Calculated properties

## Hf3Co4Al (space group P4/mmm)
r2SCAN results
formation energy: -0.44 eV per atom